DFT results

cesium titanium vanadium chloride (Cs₂TiVCl₆) in P3̄m1, #164 | r²SCAN+U+rVV10 | net moment: 0.00 μB per atom
Li3MnCl5 in P2/m | r²SCAN+U (remark: the magnetic order is undecided) | net moment: 0.56 μB per atom